Task: estimate the r2SCAN result for Ni2TiGa (P63/mmc).
Answer: closest Ni–Ga contact distance 2.39 Å and closest Ni–Ti contact distance 2.56 Å

Task: estimate the r2SCAN+U result for Mn3B7O13I (F-43c).
Answer: closest B–O contact distance 1.44 Å, closest Mn–O contact distance 2.13 Å and closest Mn–I contact distance 3.08 Å